Calculated properties

[r2SCAN with spin–orbit coupling] monoclinic Ti2V2Ga in C2/m: magneto-crystalline anisotropy energy density K_MCA = 0.014 MJ/m³, anisotropy energy E_ani = 0.0033 meV per magnetic atom